| formula | system | theory | remark | result |
|---|---|---|---|---|
| amorphous GaZnO_x (Ga/Zn = 1/2) | Ga atom (bonded to 4 O; 2.80 Å from the defect) at an O vacancy holding one H (charge -1; as H on metal; the missing O was bonded to 1 Ga and 2 Zn; nearest metals Zn at 1.3 Å, Zn at 2.0 Å, Ga at 2.7 Å, Ga at 3.2 Å and Ga at 3.4 Å) | HSE06 on r²SCAN geometries | such values missed their lab check; a learned potential made the glass; metals trap two of the electrons, and in HSE06 such forms are almost never as stable as charge +1 | gallium-71 quadrupolar coupling C_Q 18.7 MHz |
| amorphous In-Ga-Zn oxide (In:Ga:Zn = 1:4:1) | Ga atom (bonded to 4 O at 1.81 to 1.87 Å) (the lower in coupling of 2 such), defect-free, quenched sample 5 | LAK on r²SCAN geometries | such values missed their lab check; a learned potential made the glass | gallium-71 quadrupolar coupling C_Q -19.9 MHz |
| α-cristobalite SiO2(101) surface with 4.9 F atoms per nm² | recoil ejection of SiF from the surface, kick 50° from the outward normal at a random open azimuth to the group SiF as a whole, which has 3 Si-O bonds to the surface and whose Si lies 1.45 Å below the highest atom, 1.63 nm² cell at 0 K | DFT (r2SCAN) | on a coarse k-mesh that may miss the band edges | theoretical band gap Eg of the slab prior to recoil 7.09 eV |
| a-InGaZnO (In:Ga:Zn = 2:3:1) | Ga atom (bonded to 5 O; 3.27 Å from the defect) at interstitial H (charge -1; as a hydroxyl; nearest metals Zn at 2.4 Å, Zn at 2.5 Å, In at 2.6 Å, Ga at 2.9 Å and Ga at 3.3 Å) | DFT (r2SCAN) | not checked against measurements; a learned potential made the glass; metals trap two of the electrons, and in HSE06 such forms are almost never as stable as charge +1; includes a lasting rearrangement of the glass; without the cell's charged background, about 0.2 eV higher per unit of positive charge; with the core hole its sign may differ | initial-state chemical shift of the Ga 1s binding energy from its mean in the defect-free film -0.56 eV; Ga 1s BE shift (initial state only, same atom, defective minus pristine) -0.10 eV |